Mg5 S2 Se2 Te2 Zn1 [P1, triclinic] by r²SCANh -> calculated energy gap 2.82 eV
Co1 Ga1 Sc1 Zn1 [F4̄3m, cubic] by DFT-HSE06 -> calculated energy gap 0.00 eV
Hf1 S1 Se1 [P2/m, monoclinic] by rVV10 -> calculated energy gap 0.54 eV
Br1 Cl3 Cs1 O1 V1 [P1, triclinic], (100)-plane biaxial strain: -2% by N12-SX -> calculated energy gap 2.13 eV
C1 Ge3 Sn2 [P3m1, trigonal], (101̄0)-plane biaxial strain: +1.2% by LAK -> calculated energy gap 0.00 eV
Ba3 Ca3 S5 Se1 [Cm, monoclinic] by DFT-r2SCAN -> calculated energy gap 2.43 eV
ordered W₀.₅Mo₀.₅O₂ [R3m, rhombohedral] by DFT-HSE06 -> calculated energy gap 0.87 eV
A15 V₃Sn, (001)-plane biaxial strain: +0.5% by DFT (LDA) -> calculated energy gap 0.00 eV [measured: unstrained V3Sn (A15, Pm-3n): band gap 0 eV (a metal, no gap)]
Al1 Cu1 Ga4 Te8 [P4̄2m, tetragonal] by DFT-HSE06 -> calculated energy gap 1.02 eV
F6 Ga1 Li1 Sn1 [P312, trigonal] by DFT-PBEsol -> calculated energy gap 3.72 eV
In5P3Sb2 [I-4m2] by HSEsol -> calculated energy gap 0.41 eV
SiCl3 [R-3], at 6 GPa by optPBE-vdW -> calculated energy gap 4.72 eV